First-principles data

[r²SCAN] Sc3Ir4In (space group R-3m): volume = 17 Å³/atom
[r2SCAN+rVV10] FeB12S11O54 (space group P1): volume = 11 Å³/atom
[r²SCAN] Zr24BeAl6N12 (space group Amm2), no spin: volume = 16 Å³/atom
[r²SCAN] Sr₂₄Hf₃GeO₃₂ (space group No. 221): volume = 17 Å³/atom